Computed values

With r2SCAN+SOC, we obtain for the neutral point defect Sb_Au in AgAuSb (F4̄3m, no. 216) (24-atom cell, from the pure elements) a formation energy of 1.3 eV.

With PBEsol+DMFT, we obtain for the point defect Cu_Cr in NiCrCaAs₂ (I4̄m2, no. 119) (1 in 5) a largest lasting moment of a d shell in the paramagnet of 1.796 μB and a largest instantaneous moment of a d shell of 2.687 μB.

Calculations on the (11-20) surface of Zr2TiNbN4 (P-6m2) (4.6 Å film) with PBEsol yield a surface energy of 2.7 J/m2.

Calculations on the (100) surface of Pt4NiGa (Cmmm) (7.8 Å film) with v2-sregTM yield a net magnetic moment of 0.2 μB/atom.

Calculations on Mo substituting for Al in PdAl (P213) (1 in 16) with LDA yield a density of states within about 0.4 eV of the Fermi level of 0.309 states/eV per atom.

With HSE06, we obtain for Bi substituting for Ge in Ta4AlGe (I422) (1 in 4) a substitution energy of 3.5 eV.

Calculations on the (010) surface of Ba₂SiO₄ (P2₁/m, no. 11) (8.5 Å film) with r2SCAN+D4 yield an electron affinity of 1.4 eV.

With r2SCAN, we obtain for the point defect Nb_Sc (4-fold site) in CrSc₂C₂ (C2/m, no. 12) (1 in 12) a density of states within about 0.4 eV of the Fermi level of 0.540 states/eV per atom.

Calculations on the neutral point defect Arᵢ in Y₆P₅As (C2/m, no. 12) (36-atom cell, from the pure elements) with r2SCAN yield a formation energy of 6.7 eV.

Calculations on the (110) surface of Ag₃PdSc₄ (P4/mmm, no. 123) (7.1 Å film) with r2SCAN yield a surface energy of 1.3 J/m2.

Calculations on Hg substituting for Zn (14-fold site) in Cu4Zn8Sn (C2/m) (1 in 16) with LDA (remark: doubtful: it includes the strain energy of another functional's geometry) yield a substitution energy of 0.3 eV.

With MACE-MPA-0 (machine-learned potential), we obtain for the point defect Ga_In (site 3 of 5) in Al₂In₅P₇ (P1, no. 1) (1 in 10) a substitution energy of -0.4 eV.